Computed values

Compound & Symmetry & Case & Theory & Remark & Isotropic hyperfine parameter A$_{iso}$ of ¹⁴N [MHz] & b(¹⁴N) in A∥ = a + 2b [MHz] & Integrated spin magnetization in the atom's Voronoi volume [electrons] \\
\hline
β-Si3N4 & P63/m & C on Si's site next to interstitial H, charge 0, spin 1/2, about Cs symmetry, nucleus: N with 1 C at 1.44 Å and 2 Si at 1.77 Å, 1.44 Å from the atom with the most spin & DD-PBE0 on HSE06 geometries & this charge is never the stable one & -2.15 & 4.45 & 0.081 \\